Simulation summary

| crystal | space group | system | functional | remark | result |
|---|---|---|---|---|---|
| AuAgIn | P3m1, No. 156 | neutral Au vacancy (V_Au) (site 4 of 4), 48-site supercell | r2SCAN-L | doubtful | density of states within about 0.4 eV of the Fermi level 0.291 states/eV per atom |
| TiNb₂Si₂ | P4/mbm, No. 127 | - | PET-MAD-S 1.6 (machine-learned potential) | without LO-TO splitting | top optical phonon 444 cm⁻¹ |
| La₂Au₃GaAl₄ | P4̄m2, No. 115 | neutral La vacancy (V_La), 30-atom host supercell, chemical potentials taken from the elemental phases | HSE06 | doubtful: it includes the strain energy of another functional's geometry | defect formation energy 4.61 eV |
| Y₂Pd₅Cu₅ | Pmmm, No. 47 | Zr incorporated on the Y sublattice (Zr_Y) (18-fold site), 1 of 4 replaced | PBEsol | - | density of states within about 0.4 eV of the Fermi level 0.388 states/eV per atom |